Simulation summary

In at the Ge position in GeSi3 [No. 26] (1/8 substitution) was studied in DFT-LDA, where its calculated occupied-unoccupied gap equals 0.000 eV.